Computed values

When the third transition state for Si–O bond cleavage in Si(OH)2F-OSiH3 (SiO2 cluster model) by NH3 in water (3 further explicit waters, etchant at 1 mol/L, associative path; at this point: 3 H transfers) is calculated with ωB97M-V/SMD//B3LYP-D4, the Si-O Wiberg bond order (bond to the leaving group) is 0.50, the intrinsic atomic orbital charge on the central Si is 1.84 e and the intrinsic atomic orbital charge on the leaving O is -0.97 e.